formula & space group & functional & formation enthalpy [eV atom⁻¹] \\
\hline
CoNi2Pd & R3m & r²SCAN & 0.06 \\